Calculations on Si1 Ta1 in Cmcm, no. 63 with MS-B86bl yield an enthalpy of formation of -0.35 eV atom⁻¹.

With r2SCAN+D3(BJ), we obtain for Li1 S8 in P-1, no. 2 an average DOS within approximately ±0.2 eV of the Fermi level of 0.227 states/eV per atom.

Calculations on Nb1 Pt1 Ru2 in P4/mmm, no. 123 (sheared by +3.38% between the [100] and [001] axes) with PET-OMat-S (machine-learned potential) (remark: without LO-TO splitting) yield a highest optical phonon frequency at Γ of 211 cm^-1.

Calculations on Al1 Ga1 Mg1 in I4mm, no. 107 with rev-vdW-DF2 yield an average DOS within approximately ±0.2 eV of the Fermi level of 0.391 states/eV per atom and a mean magnitude of the group velocity on the Fermi surface of 11.34 10⁵ m/s.

Calculations on Ba1 Ca1 Ga1 Pt1 in R3m, no. 160 with r2SCAN yield a ρλ product along [001] of 28.08 10⁻¹⁶ Ω m².

Calculations on ScAgAu in I4mm with HSE06 yield an elastic tensor component C13 of 75.36 GPa, an elastic tensor component C33 of 195.8 GPa, an elastic tensor component C44 of 57.76 GPa and a Poisson's ratio (Hill) of 0.307.

Calculations on LiScSe2 in R-3m with PBEsol yield an elastic Debye temperature θD of 334.8 K.

With PBEsol, we obtain for TaRu5Si4 in P4/mmm (-1.5% biaxial strain in the (110) plane) (remark: doubtful) a strain energy of 7.965 meV/atom.

With OFR2, we obtain for W7Ir in Pm-3 (remark: doubtful) an average DOS within approximately ±0.2 eV of the Fermi level of 0.639 states/eV per atom.

With HSE06, we obtain for Cu1 Ga2 Zr1 in P4/nmm, no. 129 a lowest zone-center optical phonon frequency (negative if imaginary) of 65.45 cm^-1.

With PBEsol, we obtain for InAl2NP2 in I-4m2 (+0.75% shear strain between [100] and [001]) a lowest zone-center optical phonon frequency (negative if imaginary) of 79.43 cm^-1, an average κL at 300 K of 12.85 W/(m·K), a κL perpendicular to c at 300 K of 15.97 W/(m·K) and a lattice thermal conductivity (κxx + κyy + κzz)/3 at 300 K with one isotope per element of 12.86 W/(m·K).

Calculations on Ta3In in Cmmm with optB86b-vdW yield an average DOS within approximately ±0.2 eV of the Fermi level of 0.899 states/eV per atom and a mean magnitude of the group velocity on the Fermi surface of 3.987 10⁵ m/s.

With rVV10, we obtain for Lu2 N2 Zr1 in R-3m, no. 166 an average DOS within approximately ±0.2 eV of the Fermi level of 0.494 states/eV per atom, a G_VRH of 39.89 GPa, a modulus of elasticity (Hill average) of 108.4 GPa, an elastic tensor component C11 of 269.3 GPa, an elastic tensor component C12 of 68.21 GPa and an elastic tensor component C13 of 60.26 GPa.

With GFN1-xTB (tight binding), we obtain for titanium(IV) selenide in R3m, no. 160 (remark: doubtful: it relaxed to a cell whose proportions differ from the given one's by over 8%) an average DOS within approximately ±0.2 eV of the Fermi level of 1.720 states/eV per atom and a mean magnitude of the group velocity on the Fermi surface of 0.596 10⁵ m/s.

Calculations on C4 Mo2 Ta1 W1 in Pmm2, no. 25 with PET-OMat-S (machine-learned potential) (remark: without LO-TO splitting) yield a highest optical phonon frequency at Γ of 717 cm^-1.

With PBE0, we obtain for Br2 Cd1 Cl2 Cs2 in I4/mmm, no. 139 a computed minimum vertical band gap of 4.990 eV, a G_VRH of 6.87 GPa, a modulus of elasticity (Hill average) of 17.98 GPa, an elastic tensor component C11 of 30.83 GPa, an elastic tensor component C12 of 9.03 GPa and an elastic tensor component C13 of 8.70 GPa.